- amorphous Ga2O3, O atom (bonded to 3 Ga; 2.65 Å from the defect) at an O vacancy with one H 2.3 Å away (charge -1; as H on metal; the missing O was bonded to 3 Ga; the metals nearest to the vacant site are Ga at 1.0 Å, Ga at 1.7 Å, Ga at 3.0 Å, Ga at 3.5 Å and Ga at 3.6 Å): r2SCAN (remark: not checked against measurements; a learned potential made the glass; metals trap two of the electrons; includes a lasting rearrangement of the glass; without the cell's charged background, about 0.2 eV higher per unit of positive charge; with the core hole its sign may differ) initial-state O 1s core-level shift (CLS) from the mean O binding energy in the defect-free film 0.77 eV, initial-state O 1s core-level binding energy shift relative to the same atom in the defect-free structure -0.20 eV
- non-polar orthorhombic (Pbcn) Hf0.5Zr0.5O2 with N on 3.12% of the anion sites and F on 3.12% of the anion sites, stress-free, one quasi-random Hf16Zr16O60N2F2 cell: HSE06 on r²SCAN+rVV10 geometries (remark: not checked against measurements) computed energy gap (counting any defect levels) 5.4 eV
- Al3InP4 [P-43m, no. 215], interstitial hydrogen (H_i), chemically ordered alloy: r²SCAN with HSE06 band edges (remark: a lower state may be missing) upper limit of the stable charge-state range 1 e, lowest thermodynamically stable charge state -1 e
- reaction Ir(cod)(Cp)* → Ir(cyclo[CCHCHCHCH])(cod)* + H* on Ir(211) precovered with 1.6 (Cp) per nm², 1.82 nm² cell, cod: 1,5-cyclooctadiene: RPBE//rev-vdW-DF2 (remark: the barrier may be far too high, as the path may not begin at the reactant's lowest pose; any barrier to entering the layer is left out) E_a,app (from the gas-phase reactant) 1.14 eV
- splitting of adsorbed NbF5 into adsorbed NbF4 and one fluorine adatom on Si-terminated NbSi2(10-12) with silicon predeposited at an areal density of 13.7 atoms/nm², slab cell with a surface area of 1.53 nm²: harmonic transition-state theory on optB88-vdW//rev-vdW-DF2 (remark: the same calculation in rev-vdW-DF2 missed its lab check on clean surfaces' barriers; the layer has a lower arrangement that the search missed; may be too fast, as any rise to the separated fragments isn't counted) log₁₀ of the surface reaction probability per collision from the gas phase at 300 °C 0.0
- amorphous SiO2 with 4.1 OH per nm², surface O atom (bonded to Si, and to Nb of the adsorbate; 0.5 Å below the adsorbate-free surface's top heavy atom) beside the adsorbed product of the step O-H* + O-NbF4* → (O)2NbF3* + HF (earlier: NbF5 monomer binds at O-H and loses F as HF), coverage 0.69 per nm²: PBEsol ΔSCF on r²SCAN+rVV10 geometries (remark: its lab check passed, but had no case like this; one small patch, and a learned potential made the glass; the surface is metastable, as it has a lower form; the product may have lower forms) O 1s BE (vs. E_vac of the adsorbate-free surface, one-point calibration to experiment) 537.49 eV, E_B(O 1s) − E_B(substrate O 1s) -0.67 eV
- hydroxyl-covered monoclinic ZrO2(-111) with a bridging OH density of 4.5 × 10¹⁴ cm⁻², Si atom (bonded to H and 3 Cl, and to 2 O of the surface) of intact adsorbed SiHCl3, θ = 0.75 nm⁻²: PBEsol ΔSCF on r²SCAN+rVV10 geometries (remark: not checked against measurements; at best metastable, as a reacted form is lower; a bond of the surface opens) ΔE_b(Si 2p3/2) relative to the Si site with bonds to H and 3 Cl in an isolated SiHCl3 molecule -2.73 eV
- ZB InP, interstitial helium (He_i), in the most stable geometry along its diffusion pathway: HSE06 (remark: a rival form or path lies close; the same calculation in r2SCAN missed its lab check) isotropic elastic dipole in charge state 0 (positive for lattice expansion) 1.7 eV
- hydroxylated m-HfO2(-111) slab with 2.3 singly coordinated and 2.3 bridge-bonded OH groups per nm² of surface, C atom (in C10H24N3W; bonded to N and 3 C; C-N 1.44 Å, C-C 1.53 to 1.54 Å) of the adsorbed product of the step O-H* + W(NtBu)2(NMe2)2 → O-W(NtBu)2(NMe2)* + HNMe2, θ = 0.76 nm⁻²: r²SCAN on r²SCAN+rVV10 geometries (remark: the product may have lower forms) ground-state partial charge on C from Bader analysis 0.47 e, final-state Bader charge of C, including the core-hole charge -0.66 e, Bader electrons gained by the adsorbate upon core-hole creation (overestimates the charge transfer) 0.20
- gas-phase dissociative ionization e⁻ + SbH2(NEt2) → SbH2 + NEt2⁺ (rearranged) + 2 e⁻: PBE0-D3(BJ)//ωB97X-D3(BJ) (remark: not checked against measurements) minimum energy thermochemically required for the reaction at 0 K 7.05 eV
- AsGa [F-43m, no. 216], Si substituting for Ga at the Ga core of an intrinsic (vacancy-type) Frank partial, Burgers vector b = 1/3⟨111⟩, dislocation line ∥ ⟨110⟩, stacking fault plane (111), most stable core found, defect spacing along the line 16.0 Å: dielectric-dependent r²SCAN hybrid on r²SCAN geometries (remark: the same calculation in r2SCAN missed its lab check in Si; includes the potential of a charged line, which depends on the cell) dislocation binding energy of the defect with charge +1, positive if attractive 0.56 eV
- gas-phase dissociation AsMe2(NiPr2) → AsMe2 + NiPr2: PBE0-D3(BJ)//ωB97X-D3(BJ) (remark: not checked against measurements) bond strength (BDE, 0 K) 2.24 eV